DFT results

Formula; Space group; System; Method; Remark; Result
MgBe2Zn2S5; R3m; -; PET-OMAD-S (machine-learned potential); -; "G_Hill 32.53 GPa; aggregate Young's modulus Y (VRH) 85.44 GPa; second-order elastic constant C11 124.9 GPa; second-order elastic constant C12 49.79 GPa; second-order elastic constant C13 44.64 GPa; second-order elastic constant C33 160.4 GPa"
1T-TaTe2; P-3m1; -; r2SCAN+D3(BJ); -; "density of states N(E) averaged over approximately EF ± 0.4 eV 0.531 states/eV per atom; maximum zone-centre vibrational frequency of the computational cell 220.1 cm⁻¹"
BaSrPtZn; R3m; -; DFT-HSE06; -; calculated energy band gap 0.00 eV
Cs2AuCl; R3m; -; PET-MAD-S 1.6 (machine-learned potential); without LO-TO splitting; highest optical phonon frequency at Γ 114 cm⁻¹
LaBiO2Se; P2_1/m; +1.5% uniaxial deformation along [001]; DFT-r2SCAN; -; "a 6.834 angstrom; unit-cell parameter b 4.083 angstrom; unit cell dimension c 7.997 angstrom; mass per unit volume 7.147 g/cm^3; mean nearest-neighbour distance 2.483 angstrom; shortest center-to-vertex distance in the La coordination polyhedron 2.413 angstrom"
Ca2CuAuN; P4/mmm; -; DFT-PBEsol; doubtful; ρ(300 K) 15.5 μΩ-cm
CaY2O4; Cmcm; -; PET-OMAD-S (machine-learned potential); -; "mean phonon thermal conductivity κph at a temperature of 300 K 4.178 W m-1 K-1; mean κ_lat of the monoisotopic crystal at room temperature 4.184 W m-1 K-1"
RbLi2Bi; Fm-3m; -; LC-ωPBE; -; calculated Eg^dir 4.899 eV